Computed values

At the HSE level, hafnium-site niobium complexed with hafnium-site scandium in monoclinic hafnium dioxide (charge +1, spin 1/2, about C1 symmetry, nucleus: O with 3 Hf at 2.05 to 2.20 Å, 2.61 Å from the atom with the most spin) shows a Np↑ − Np↓ in the atom's PAW sphere of 0.073 electrons.